Simulation summary

r2SCAN+rVV10 predicts that tetragonal ordered Rb1.5K0.5S (space group P-4m2) has a conduction-band effective mass of 0.37 m0. r2SCAN+U gives rhombohedral LaCeAl2O6 (space group R32) a μ_Ce of 0.95 Bohr magnetons. r2SCAN+rVV10 predicts that rhombohedral Ba5La3S8 (space group R-3m) has a barium 5d density of states at the Fermi energy per eV per barium atom of 0.49, a lanthanum 5d density of states at the Fermi energy per eV per lanthanum atom of 0.79, a lanthanum 4f density of states at the Fermi energy per eV per lanthanum atom of 0.12 and a sulfur 3p density of states at the Fermi energy per eV per sulfur atom of 0.042. r2SCAN+rVV10 shifted to the HSE06 gap predicts that monoclinic Ba3Al2As4 (space group C2/c) has a n∞ of 2.92, a high-frequency dielectric constant of 8.51, an optical constant n at 589 nm of 3.67, a Δn (long-wavelength limit) of 0.108, a refractive-index anisotropy at 589 nm of 0.230 and a direct absorption onset at α = 1 μm⁻¹ of 2.00 eV. r2SCAN+rVV10 gives rhombohedral K3Na3MgBr8 (space group R-3m) a ΔEf of -1.8 eV atom⁻¹. r²SCAN predicts that TiVCAs (space group P63mc) has a cell volume per atom of 12 Å3/atom. r2SCAN+U shifted to the HSE06 gap predicts that SrFe2(SeO3)4 (space group P2/m) has a refractive index n for 589 nm light polarised at 44° to the c axis of 1.94, a refractive index at 589 nm for light polarized at 43° to a of 1.97 and a refractive index n along [010] at λ = 589 nm of 2.04. r²SCAN predicts that painite (CaAl9ZrO15(BO3)) has an incompressibility of 219 GPa.